Computed values

Q: What does r2SCAN meta-GGA give for Ta5Nb4Ru in No. 123?
A: The a is 3.252 angstrom, the lattice parameter c is 16.54 angstrom, the mass per unit volume is 13.07 g/cm³, the average nearest-neighbor distance ⟨dNN⟩ is 2.821 angstrom and the closest atom–atom distance is 2.783 angstrom.